compound  space group  system  theory  remark  bulk modulus [GPa]
BeCdHgS3 (beryllium cadmium mercury sulfide)  Cm  -  r²SCAN  -  69
La3TaSe7 (lanthanum tantalum selenide)  Cmcm  -  SevenNet-l3i5 (machine-learned potential)  -  39
VRhPd6  P4/mmm  -  r²SCAN  -  190
TaGa2SbO8  Cmmm  under 6 GPa pressure  GGA-PBEsol  -  238
intermetallic Ba5Mg  P4/mmm  -  PET-OMat-S (machine-learned potential)  -  9
VSSe  P63mc  -  r2SCAN+rVV10  not the ground state; doubtful  45
intermetallic WCo2Zn  P4/mmm  -  r²SCAN  -  232
Mg4LaGe3  P4/mmm  -  PET-OMat-S (machine-learned potential)  -  54
Sb2S2Se  R-3m  -  rev-vdW-DF2  -  37
La2MgSiO6  R-3  -  GAM  -  152
ScIn2Ga2N5 (scandium indium gallium nitride)  R3m  -  PET-OMat-S (machine-learned potential)  -  135
Pb2SnTiO6  Fm-3m  -  GGA-PBEsol  -  176